We ran HSE06+D3 on Br3F in Cmc21 (at 6 GPa) (remark: without LO-TO splitting) and found that its top zone-centre optical mode is 443 cm^-1.
We ran GGA-PBEsol on Sr2ZnSe2F2 in P-4m2 and found that its ε(0) is 11.7.
We ran GGA-PBEsol on BeMn$_{2}$O$_{3}$ (beryllium manganese oxide) in Imm2 (on the lattice of BeZn2O3) and found that its min. optical phonon freq. at Γ (imag. as negative) is 90.18 cm^-1.
We ran GGA-PBEsol on Mg2AuGaSe4 in I-42m and found that its calculated minimum direct band gap is 0.790 eV.
We ran N12 on K2GaH5 in P4/mmm (on the lattice of K2AlH5) (remark: without LO-TO splitting) and found that its top zone-centre optical mode is 1431 cm^-1.
When Ir5Pt in P4/mmm is calculated with GGA-PBEsol (remark: without LO-TO splitting), the top zone-centre optical mode is 197 cm^-1.
We ran r²SCAN on BaLu3 in P4/mmm (on the lattice of BaLa3) and found that its average nearest-neighbor distance ⟨d$_{NN}$⟩ is 3.567 angstrom and its avg. NN distance at the Lu site (12 neighbors) is 3.804 angstrom.
We ran MACE-MPA-0 (machine-learned potential) on AlPS4 in I-4 and found that its min. optical phonon freq. at Γ (imag. as negative) is 94.82 cm^-1.